First-principles data

| compound | space group | case | theory | result |
|---|---|---|---|---|
| Ag2ZnPbS4 | I-4 | -1.5% biaxial strain in the (001) plane | SOGGA | strain energy E_s 1.713 meV atom⁻¹; mean in-plane stress σ_∥ (positive = tensile) -0.766 GPa |
| zinc-blende BP | F-43m | -2% [110] uniaxial strain | GGA-PBEsol | strain energy E_s 5.820 meV atom⁻¹; uniaxial tensile stress (negative in compression) -8.082 GPa |